Calculated properties

Compound, Space group, Method, Least direct gap by G0W0 from r2SCAN [eV], Excess of the least direct gap over the band gap by G0W0 from r2SCAN [eV]
AgInSiS₄, I4̄, G0W0@r2SCAN, 3.57, 0.34